Compound, Symmetry, System, Functional, Remark, Result
Nb3Ta2TiC3, R3, "v_Ti (q = 0) defect, cell size N_atoms = 36", HSE06, -, density of states within about 0.4 eV of the Fermi energy 0.403 states/eV per atom
gamma-Ta2Ba4O9, P6_3/m, "Lu_Ba defect (site 3 of 3), 1 out of 8", PBE0, -, calculated maximum gap around the Fermi energy 3.401 eV; calculated E_gap (HOMO-LUMO) 2.236 eV; total magnetization of the cell 1 μ_B; max. atomic spin moment ms 0.381 μ_B
CuBaPS4(100), I-4, t_film = 6.8 Å, PBEsol, -, E_vac − E_VBM 5.3 eV
Ga2Co3Ca, P6/mmm, "Ti_Ca defect, 1 out of 6", r2SCAN, doubtful, substitutional energy 0.4 eV
GaFe6, C2/m, -, r2SCAN, -, density of states within about 0.4 eV of the Fermi energy 0.560 states/eV per atom; spin polarization near EF -40.14 %; max. atomic spin moment ms 2.712 μ_B
Nb2BaNaO6, Cmmm, "Nb_i (q = 0) defect, cell size N_atoms = 30", PBEsol, -, density of states within about 0.4 eV of the Fermi energy 0.257 states/eV per atom
Zr4Hf3N7, R3, "O_N defect (site 2 of 3), 1 out of 14", HSE06, doubtful: it includes the strain energy of another functional's geometry, substitutional energy -1.2 eV
KBr2(010), C2/m, t_film = 9.8 Å, PBEsol, -, mean NN distance 2.866 angstrom; distance between the top and bottom atomic planes of the slab 8.637 angstrom; shortest interatomic distance 2.550 angstrom
Sn3Rh5, Cmmm, "Pt_Rh defect (next to 6 Rh and 6 Sn), 1 out of 20", r2SCAN, -, unit cell dimension a 7.361 angstrom; unit-cell parameter b 8.410 angstrom; unit-cell parameter c 4.143 angstrom; average distance from the dopant site to its 12 nearest neighbors 2.863 angstrom; ΔV_atom/V_atom 0.380 %
cubic perovskite strontium ferrate(IV), -, "Zr_Sr defect, 12.5% Zr doping", r2SCAN, doubtful, spin polarization near EF 8.98 %
InB3N4, P3m1, "v_N (q = 0) defect (site 1 of 4), 32-atom supercell, elemental reference states", optB88-vdW, doubtful: it includes the strain energy of another functional's geometry, defect formation enthalpy ΔHf -1.7 eV
AlB3P4, R3m, "v_B (q = 0) defect (site 2 of 3), 32-atom supercell, elemental reference states", r2SCAN+D3(BJ), -, defect formation enthalpy ΔHf 3.7 eV
SnPd14Ti, P4/mmm, -, HISS, -, density of states within about 0.4 eV of the Fermi energy 0.529 states/eV per atom
CuPt2, P3m1, "v_Pt (q = 0) defect (site 1 of 4), cell size N_atoms = 36", r2SCAN+SOC, -, density of states within about 0.4 eV of the Fermi energy 0.775 states/eV per atom
Ni2Pt3Co2Fe, P4mm, -, r2SCAN, -, unit cell dimension a 2.742 angstrom; unit-cell parameter c 13.60 angstrom
GaIr2YSi(100), P4/nmm, t_film = 8.1 Å, PBEsol, -, calculated band gap 0.0 eV
Sr4BaO5(010), C2/m, t_film = 5.5 Å, r2SCAN+D4, -, E_vac − E_CBM 1.3 eV
Ta2NbAl2, P4/mbm, "(100) surface, 13.9 Å film", PBEsol, -, work function φ 4.4 eV
Bi2Ca4Sb, I-42d, "Cd_Bi defect, 1 out of 8", LDA, -, density of states within about 0.4 eV of the Fermi energy 0.424 states/eV per atom
BiAu2Pd2(100), P4/mbm, t_film = 7.2 Å, PBEsol, "doubtful: the cells may differ in a second way, such as a distortion that only some of them made, so their differences needn't come from the stated change", surface energy σ 0.9 J m-2
Co2FeW, P4/mmm, "Mo_W defect, 1 out of 8", SCAN, -, density of states within about 0.4 eV of the Fermi energy 0.720 states/eV per atom
Ge5Si2C, Cmm2, "neutral Ge interstitial, 32-atom cell, from the pure elements", PET-OMat-S (machine-learned potential), -, defect formation enthalpy ΔHf 1.8 eV
V3Pd6CuAg2, Cmmm, -, PBEsol+DMFT, -, calculated band gap 0.0 eV
WP2, C2/m, "Bi substituting for P (6-fold site), 1 in 24", HSE03, -, density of states within about 0.4 eV of the Fermi energy 0.256 states/eV per atom
Al7Ag5, P2/m, -, TM, -, density of states within about 0.4 eV of the Fermi energy 0.343 states/eV per atom
Zr2Hf3CN4, I4/mmm, "Bi_Zr defect, 1 out of 10", r2SCAN, -, substitutional energy 7.6 eV
Al3Pt(100), Pnma, t_film = 10.2 Å, AM05, -, density of states within about 0.2 eV of the Fermi energy 0.365 states/eV per atom
InZnZr2, I4/mmm, -, PBEsol, -, B0 107 GPa
CuPdYLa, F-43m, "Li_Cu defect, 1 out of 8", r2SCAN+rVV10, -, density of states within about 0.4 eV of the Fermi energy 0.692 states/eV per atom
TiHfPb2O6, P-1, "N_O defect (site 6 of 6), 1 out of 24", HSE06, -, unit cell dimension a 3.907 angstrom; unit-cell parameter b 9.169 angstrom; unit-cell parameter c 9.458 angstrom; average distance from the dopant site to its 2 nearest neighbors 2.198 angstrom; ΔV_atom/V_atom 1.223 %
Fe5CoNi4, -, "(110) film, about 8 Å thick ({310} on the underlying tetragonal axes), with Mn for the outermost Fe", PBEsol, -, mean NN distance 2.422 angstrom; out-of-plane distance between the outermost atoms 7.245 angstrom; shortest interatomic distance between a substituted site and the remainder of the film 2.468 angstrom
Al2Zn2Sm, I4/mmm, -, SevenNet-l3i5 (machine-learned potential), not the ground state, B0 81 GPa